| Compound | Symmetry | Method | Remark | Energy relative to the composition-weighted average of Ir4Sb4TeSe3 and Co4Sb4TeSe3 in their R3 forms [meV per atom] |
|---|---|---|---|---|
| CoIr3Sb4TeSe3 | R3 | vdW-DF | doubtful: it includes the strain energy of another functional's geometry | 8.358 |